Calculated properties

At the r2SCAN+rVV10 level, an m-HfO$_2$ (011) slab in vacuum (P21/c, 16 cation layers) (adsorbate-free) (remark: not checked against measurements) shows a spacing between cation layers 7 and 8 (counted from the surface, mean of both faces) of 1.522 Å and a spacing between cation layers 8 and 9 (counted from the surface, mean of both faces) of 2.140 Å.
At the r2SCAN+rVV10 level, a free-standing (101) slab of polar orthorhombic (Pca21) ZrO$_2$ with 8 cation layers (bulk P ∥ c, 1×2 cell, 3 × [OH⁻(ads) on the +P face, H⁺(ads) on the −P face] per 74 Å² cell) (remark: not checked against measurements) shows a spacing between cation layers 7 and 8 (counted from the polarization's positive face) of 1.690 Å.
According to r2SCAN+rVV10, a free-standing (011) slab of polar orthorhombic (Pca21) Hf$_{0.5}$Zr$_{0.5}$O$_2$ with 8 cation layers (polarized along c, alternating planes of hafnium and zirconium, ion pairs added at 1 per 37 Å², F⁻ on the positive face and H⁺ on the negative face) (remark: not checked against measurements) has a spacing between cation layers 7 and 8 (counted from the polarization's positive face) of 1.608 Å.